DFT results

We ran r²SCAN-D4/SMD//B3LYP-D4 on the scission of the Si-N bond of Si(NH2)2(OH)-NHSiH3 (a Si3N4 model cluster) by OH⁻ in aqueous solution (with 4 extra explicit water molecules and 1 M etchant, via an associative route) (remark: this method missed its lab check) and found that its relative Gibbs energy of intermediate 4 (adduct, 25 °C, separated reactants taken as zero) is 17.5 kJ mol⁻¹, its G_rel of the 5th intermediate (adduct, T = 25 °C, referenced to separated reactants) is 19.2 kJ mol⁻¹, its free-energy change at 25 °C on going from the separated reactants to the sixth transition state (cleavage of the Si-N bond) is 20.4 kJ mol⁻¹ and its relative Gibbs energy of the post-reaction complex (25 °C, separated reactants as zero) is -35.8 kJ mol⁻¹. We ran optB88-vdW//rev-vdW-DF2 on H atom transfer from adsorbed CH2CH to the Al-terminated Ni2Al3(10-11) surface, leaving C2H2* (remark: the same calculation in rev-vdW-DF2 missed its lab check) and found that its activation energy from the adsorbed reactant is 0.61 eV. We ran LAK on r²SCAN geometries on an O atom (bonded to 1 Ga and 3 Zn; 3.76 Å from the defect) at interstitial H (charge +1; as a hydroxyl; nearest metals Ga at 2.3 Å, Zn at 2.6 Å, Zn at 2.6 Å, Ga at 3.1 Å and Zn at 3.1 Å) in amorphous Ga-Zn oxide (Ga:Zn = 2:1) (remark: such values missed their lab check; a learned potential made the glass) and found that its ¹⁷O quadrupole coupling constant (C_Q) is 3.69 MHz. We ran PBEsol on monoclinic (P21/c) Hf0.75Zr0.25O2 with Gd on 6.25% of the cation sites and compensating vacancies on 1.56% of the O sites (stress-free, one quasi-random Hf23Zr7Gd2O63 cell) and found that its mean strain-clamped static permittivity, electronic plus ionic is 18.6, its smallest principal static relative permittivity, strain-clamped is 15.7, its intermediate principal value of the clamped static dielectric tensor is 19.1 and its highest principal static relative permittivity at constant strain is 20.9. When Au diffusion in bulk Rh is calculated with r²SCAN (remark: this method missed its lab check), the energy penalty for substitutional occupancy by Au relative to its most stable state there is 0.00 eV and the energy of the Au_Rh–v_Rh pair above the most favourable Au configuration there is 1.56 eV. We ran LAK on r²SCAN geometries on a Zn atom (bonded to 4 O; 2.55 Å from the defect) at an O vacancy with one H 3.4 Å away (charge -1; as H on metal; the missing O was bonded to 1 In, 1 Ga and 2 Zn; the metals nearest to the vacant site are In at 1.4 Å, In at 2.1 Å, In at 2.1 Å, Zn at 3.0 Å and Ga at 3.4 Å) in amorphous phase of In-Ga-Zn-O with 4:2:3 cation stoichiometry (remark: such values missed their lab check; a learned potential made the glass; metals trap two of the electrons, and in HSE06 such forms are almost never as stable as charge +1) and found that its ⁶⁷Zn C_Q is 46.8 MHz. We ran transition-state theory on r²SCAN+rVV10 on Re/Cu(100) (single adatom) (remark: this method missed its lab check on barriers; functionals disagree on its spin; the prefactor is assumed, and may be tenfold off) and found that its rate per path of the adatom exchange mechanism with a surface-layer atom at 25 °C is 9.8 s⁻¹, its rate per path of the adatom exchange mechanism with a surface-layer atom at 100 °C is 1900 s⁻¹, its rate per path of the adatom exchange mechanism with a surface-layer atom at 250 °C is 770000 s⁻¹ and its rate per path of the adatom exchange mechanism with a surface-layer atom at 400 °C is 2.2e+07 s⁻¹. When the reaction CoCp2* → Co(cyclo[CCHCHCHCH])(Cp)* + H* on Co/Si-terminated CoSi(100) precovered with 3.8 I per nm² (slab cell with a surface area of 1.56 nm²) is calculated with r²SCAN+rVV10//rev-vdW-DF2 (remark: the same calculation in rev-vdW-DF2 missed its lab check on clean surfaces' barriers; the search may have missed a lower arrangement of the layer; the slab's lower magnetic state isn't used), the activation energy from the adsorbed reactant is 0.25 eV and the ΔETS relative to the clean surface (gas-phase reference for both) is -0.77 eV. When an indium-on-gallium substitution adjacent to a lithium-on-gallium substitution in gallium(III) nitride (charge -1, spin 1/2, about Cs symmetry, nucleus: Ga with 4 N at 1.93 to 1.97 Å, 1.94 Å from the atom with the most spin) is calculated with HSE06 (remark: the isotropic part lacks core polarization), the principal value of A(⁶⁹Ga) closest to zero is -90.8 MHz, the middle principal value of A(⁶⁹Ga) by magnitude is -91.6 MHz and the largest-magnitude principal value of the ⁶⁹Ga hyperfine tensor is -92.4 MHz. We ran PBEsol on the band of the symmetric Ti-O stretch of O bonded to three Ru and Ti (mixed with the Ru-O stretch of O bonded to three Ru and Ti; one mode per cell) at the reacting site after the step TiCl4 → TiCl3* + Cl* on Ru(0001) with a (2×2) O adlayer at quarter-monolayer coverage in hcp hollows (1.0 nm² per periodic cell) (remark: the product may have lower forms) and found that its average length of the stretching bonds is 1.854 Å. When N on O's site next to Zr on Al's site in alpha-Al2O3 (space group R-3c) (charge -1, spin 1/2, about C1 symmetry, nucleus: N with 3 Al at 1.83 to 1.92 Å and 1 Zr at 2.06 Å, part of the defect, 2.06 Å from the atom with the most spin) is calculated with r²SCAN on HSE06 geometries, the ¹⁴N nuclear quadrupole coupling constant is -1.32 MHz and the atomic spin population (Voronoi partitioning) is -0.005 electrons. When a nitrogen-on-arsenic substitution adjacent to a sulfur-on-arsenic substitution in gallium(III) arsenide (charge 0, spin 1/2, about Cs symmetry, nucleus: Ga with 1 N at 2.05 Å and 3 As at 2.48 to 2.51 Å, 3.38 Å from the atom with the most spin) is calculated with DD-PBE0 on HSE06 geometries (remark: this charge is never the stable one; probably depends on the cell's size; the isotropic part lacks core polarization), the ⁶⁹Ga isotropic hyperfine coupling is 312 MHz and the dipolar hyperfine coupling T(⁶⁹Ga) (A∥ = A_iso + 2T) is 5.33 MHz.